{"formula": "paraelectric barium aluminate", "case": "ε_biax = +1.2% in the (0001) plane", "xc": "DFT-PBEsol", "energy relative to the unstrained cell [meV/atom]": 2.315, "mean in-plane stress, positive in tension [GPa]": 2.132}
{"formula": "tetragonal Al8Ru5CoPt2", "sg": "I4/mmm, No. 139", "case": "ε_biax = +2% in the (100) plane", "xc": "CHGNet 0.3.0 (machine-learned potential)", "energy relative to the unstrained cell [meV/atom]": 6.754, "mean in-plane stress, positive in tension [GPa]": 3.838}
{"formula": "rhombohedral TiInTlKCl6", "sg": "R3, No. 146", "case": "ε_biax = +2% in the (11-20) plane", "xc": "MACE-MPA-0 (machine-learned potential)", "energy relative to the unstrained cell [meV/atom]": 1.488, "mean in-plane stress, positive in tension [GPa]": 0.367}
{"formula": "tetragonal AlAgSiTe4", "sg": "I-4, No. 82", "case": "uniaxially strained by +2.4% along [001]", "xc": "PET-OMAD-S (machine-learned potential)", "energy relative to the unstrained cell [meV/atom]": 1.981, "uniaxial stress, positive in tension [GPa]": 0.882}
{"formula": "orthorhombic In5PAs4", "sg": "Imm2, No. 44", "case": "ε_biax = +1.5% in the (100) plane", "xc": "DFT (r2SCAN)", "energy relative to the unstrained cell [meV/atom]": 4.527, "mean in-plane stress, positive in tension [GPa]": 1.721}
{"formula": "A15 InNb3", "case": "ε_biax = +2% in the (001) plane, all other strains zero", "xc": "PET-OMAD-S (machine-learned potential)", "energy relative to the unstrained cell [meV/atom]": 13.83, "mean in-plane stress, positive in tension [GPa]": 5.756}
{"formula": "MgSc2S4", "sg": "Fd-3m", "case": "+1.5% uniaxial strain along [001]", "xc": "DFT-PBEsol", "energy relative to the unstrained cell [meV/atom]": 0.611, "uniaxial stress, positive in tension [GPa]": 0.673}
{"formula": "BaCaAl4Se4Te4", "sg": "C222", "case": "-0.75% uniaxial strain along [010]", "xc": "PET-OMAD-S (machine-learned potential)", "energy relative to the unstrained cell [meV/atom]": 0.214, "uniaxial stress, positive in tension [GPa]": -0.302}